{"compound": "Cu3KP3O8F6", "space_group": "C2/c", "method": "r2SCAN, with a whole hole", "cross-section at the first peak of the O K edge with a whole hole [Mb]": 0.134, "first peak of the O K edge with a whole hole [eV]": 531.04, "first inflection of the O K edge with a whole hole [eV]": 530.6, "tallest peak of the O K edge with a whole hole [eV]": 536.5}